{"compound": "Cu3Au-type TiZn₃", "method": "r²SCAN", "remark": "without LO-TO splitting", "top zone-centre optical mode [cm-1]": 267}